Calculations on Ru_Ga in hexagonal gallium nitride (+1 charge state, excluding phonon scattering by free carriers, isotropic average) with PBEsol (partly with r²SCAN force constants) + T-matrix and Boltzmann transport (remark: the same calculation in r2SCAN missed its lab check on dopants that give free carriers; the defect's scattering is probably a little low; from a small supercell, whose images affect the defect strongly) yield a critical defect density nc for a 10% loss of lattice thermal conductivity (LTC) at 300 K of 1e+19 per cm³ and a critical defect density nc for a 50% loss of lattice thermal conductivity (LTC) at 300 K of 1.7e+20 per cm³. Calculations on P on N's site in wurtzite InN [P63mc] (neutral, averaged over directions) with PBEsol (partly with r²SCAN force constants) + T-matrix and Boltzmann transport (remark: the same calculation in r2SCAN missed its lab check; the host's gap nearly or wholly closes in this functional) yield a critical defect density nc for a 10% loss of lattice thermal conductivity (LTC) at 300 K of 9.6e+18 per cm³ and a critical defect density nc for a 50% loss of lattice thermal conductivity (LTC) at 300 K of 1.6e+20 per cm³. With r²SCAN + T-matrix and Boltzmann transport, we obtain for Sc_Al in α-alumina [R-3c] (uncharged defects, mean over crystal directions) (remark: this method missed its lab check) a critical defect density nc for a 10% loss of lattice thermal conductivity (LTC) at 300 K of 7.3e+19 per cm³. With PBEsol (partly with r²SCAN force constants) + T-matrix and Boltzmann transport, we obtain for In on Si's site in β-Si3N4 [P63/m] (charge -3, In relaxed off the site, like an interstitial beside a vacancy, no free-carrier scattering, averaged over directions) (remark: the same calculation in r2SCAN missed its lab check on dopants that give free carriers; the defect's scattering is probably a little low; this method makes the pure crystal's conductivity far too high; a defect's relative effect may be much too large) a critical defect density nc for a 10% loss of lattice thermal conductivity (LTC) at 300 K of 2.2e+18 per cm³ and a critical defect density nc for a 50% loss of lattice thermal conductivity (LTC) at 300 K of 3.3e+19 per cm³. With r²SCAN + T-matrix and Boltzmann transport, we obtain for Ag_In in bixbyite indium oxide (In position of site symmetry C2, charge state 0) (remark: this method missed its lab check; the change in the bonds probably reaches beyond the atoms calculated) a critical defect density nc for a 10% loss of lattice thermal conductivity (LTC) at 300 K of 2.1e+20 per cm³. Calculations on Sn on As's site in cubic BAs [F-43m] (charge -1, no free-carrier scattering) with HSE06 (partly with r²SCAN force constants) + T-matrix and Boltzmann transport (remark: the same calculation in r2SCAN missed its lab check on dopants that give free carriers) yield a critical defect density nc for a 10% loss of lattice thermal conductivity (LTC) at 300 K of 6.5e+17 per cm³ and a critical defect density nc for a 50% loss of lattice thermal conductivity (LTC) at 300 K of 7.1e+18 per cm³. With r²SCAN + T-matrix and Boltzmann transport, we obtain for Sn_Sb in B3 aluminum antimonide (charge state -1, free-carrier scattering neglected) (remark: this method missed its lab check on dopants that give free carriers; the defect's scattering is probably a little low; the change in the bonds probably reaches beyond the atoms calculated) a critical defect density nc for a 10% loss of lattice thermal conductivity (LTC) at 300 K of 5.3e+19 per cm³. With PBEsol (partly with r²SCAN force constants) + T-matrix and Boltzmann transport, we obtain for F_C in cubic diamond (carbon) (electrically neutral, paramagnetic with 1 unpaired e⁻) (remark: the same calculation in r2SCAN missed its lab check; leaves out scattering by the defect's spin or reorientation; from a small supercell, whose images affect the defect strongly) a critical defect density nc for a 10% loss of lattice thermal conductivity (LTC) at 300 K of 1.7e+18 per cm³ and a critical defect density nc for a 50% loss of lattice thermal conductivity (LTC) at 300 K of 2.3e+19 per cm³.